DFT results

CdHfO3 (R-3), +2.4% biaxial strain in the (10-10) plane; HSE; lowest optical-branch frequency at the BZ center (negative for an imaginary mode): 90.58 cm^-1
Hg2SnSiP4 (I-4); r²SCAN; lowest optical-branch frequency at the BZ center (negative for an imaginary mode): 39.48 cm^-1; lattice thermal conductivity κ⊥ (normal to c) at room temperature: 2.584 W m⁻¹ K⁻¹
O1-NiO2 (P-3m1); rev-vdW-DF2; lowest optical-branch frequency at the BZ center (negative for an imaginary mode): 488.3 cm^-1; mean phonon thermal conductivity κph at a temperature of 300 K: 195.8 W m⁻¹ K⁻¹; lattice thermal conductivity κ⊥ (normal to c) at room temperature: 292.2 W m⁻¹ K⁻¹; lattice thermal conductivity parallel to c (300 K): 2.859 W m⁻¹ K⁻¹; isotropic average of the lattice thermal conductivity tensor at room temperature in the absence of isotopic disorder: 230.0 W m⁻¹ K⁻¹
CaAu2InS4 (I-42m); HSE; lowest optical-branch frequency at the BZ center (negative for an imaginary mode): 19.56 cm^-1
CsKIn2Pb2 (P4mm); DFT-LDA; lowest optical-branch frequency at the BZ center (negative for an imaginary mode): 28.93 cm^-1
Ti4SnN2O (P-6m2); PET-OMat-S (machine-learned potential); lowest optical-branch frequency at the BZ center (negative for an imaginary mode): 93.63 cm^-1
CuPt-ordered GaAlAs2 (R3m), at 2 GPa; GGA-PBEsol; lowest optical-branch frequency at the BZ center (negative for an imaginary mode): 59.94 cm^-1; mean phonon thermal conductivity κph at a temperature of 300 K: 36.28 W m⁻¹ K⁻¹; lattice thermal conductivity κ⊥ (normal to c) at room temperature: 37.40 W m⁻¹ K⁻¹; lattice thermal conductivity parallel to c (300 K): 34.02 W m⁻¹ K⁻¹; isotropic average of the lattice thermal conductivity tensor at room temperature in the absence of isotopic disorder: 36.72 W m⁻¹ K⁻¹ [expt.: Al0.5Ga0.5As (alloy, F-43m) at ambient pressure: thermal conductivity = 11 W/(m K) (alloy)]
GaBiO4 (Cmmm), applied [100]–[001] shear of +6.75%; BEEF-vdW (remark: doubtful); lowest optical-branch frequency at the BZ center (negative for an imaginary mode): 83.69 cm^-1
Mg3Cu2Pb (P4/mmm); HSE; lowest optical-branch frequency at the BZ center (negative for an imaginary mode): 44.11 cm^-1
TiSSe (R-3m); rVV10; lowest optical-branch frequency at the BZ center (negative for an imaginary mode): 25.00 cm^-1
cubic Mn2FeGa, biaxially strained by -3% in the (001) plane; r²SCAN (remark: doubtful); lowest optical-branch frequency at the BZ center (negative for an imaginary mode): 192.0 cm^-1
KYSSe (R3m); PBEsol+D3(BJ)+SOC; lowest optical-branch frequency at the BZ center (negative for an imaginary mode): 116.5 cm^-1
ZnPd2Cu (Fm-3m), +1.6% biaxial strain in the (110) plane; CHGNet 0.3.0 (machine-learned potential); lowest optical-branch frequency at the BZ center (negative for an imaginary mode): 94.76 cm^-1
GaP (P6_3/mmc), at a pressure of 2 GPa; PET-OMat-S (machine-learned potential); lowest optical-branch frequency at the BZ center (negative for an imaginary mode): 64.65 cm^-1
MoPt3 (Pmmm); PET-OMat-S (machine-learned potential); lowest optical-branch frequency at the BZ center (negative for an imaginary mode): 85.25 cm^-1
Ga2AlP2As (I-4m2); PET-OMat-S (machine-learned potential); lowest optical-branch frequency at the BZ center (negative for an imaginary mode): 81.75 cm^-1
Sc3In3Ga2N8 (P2/m); GGA-PBEsol; lowest optical-branch frequency at the BZ center (negative for an imaginary mode): 76.45 cm^-1; mean clamped-ion dielectric constant: 9.591; directionally averaged long-wavelength refractive index: 3.097
Rh (R-3m); r²SCAN; lowest optical-branch frequency at the BZ center (negative for an imaginary mode): 117.4 cm^-1
PtS2Cl2 (C2/m); vdW-DF3-opt2; lowest optical-branch frequency at the BZ center (negative for an imaginary mode): 97.85 cm^-1
Ti2VRh (P4/mmm); optPBE-vdW; lowest optical-branch frequency at the BZ center (negative for an imaginary mode): 152.7 cm^-1
BeCd3TeS3 (R3m), at the lattice parameters of BeHg3TeS3; PET-MAD-S 1.6 (machine-learned potential); lowest optical-branch frequency at the BZ center (negative for an imaginary mode): 48.70 cm^-1
Cd2Zn4SeS5 (P1), +3% uniaxial strain along [001]; GGA-PBEsol; lowest optical-branch frequency at the BZ center (negative for an imaginary mode): 50.50 cm^-1; mean clamped-ion dielectric constant: 6.477; directionally averaged long-wavelength refractive index: 2.545
Ga4AlP4As (Imm2); GGA-PBEsol; lowest optical-branch frequency at the BZ center (negative for an imaginary mode): 67.05 cm^-1; mean clamped-ion dielectric constant: 10.60; directionally averaged long-wavelength refractive index: 3.256
RbAlF4 (P4/mmm); DFT-LDA; lowest optical-branch frequency at the BZ center (negative for an imaginary mode): 84.06 cm^-1